DFT results

the mercury platinum fluoride HgPtF6 [No. 166] was studied in GLLB-SC (remark: doubtful), where its directional harmonic mean hole mass ⟨1/m_h*⟩⁻¹ equals 4.819 m0. Within GW (G0W0 from PBE), the titanium nickel aluminum phosphide Ti2Ni2AlP [No. 160] (remark: doubtful: the step to a band edge, which was taken from another method's bands, may not hold here) is found to have a calculated E_g (direct) of 0.668 eV. Within PBEsol, 2H-copper aluminum dioxide (-4.5% uniaxial strain along [0001]) is found to have an elastic strain energy of 36.17 meV atom⁻¹. Within rigid-ion Morse (force field), ordered ZnSn0.5Si0.5O3 [No. 146] is found to have a single-crystal elastic constant C44 of 88.87 GPa, a polycrystalline Poisson's ratio ν (Hill average) of 0.308, a polycrystalline longitudinal elastic wave velocity v_l of 7.411 km/s, a speed of sound (shear waves, polycrystal) of 3.904 km/s and a Debye temperature Θ_D from the average sound velocity of 605.9 K.